{"formula": "orthorhombic PdSi", "case": "(100) surface plane, slab thickness = 11.1 Å", "xc": "PBEsol", "work function Φ [eV]": 4.88}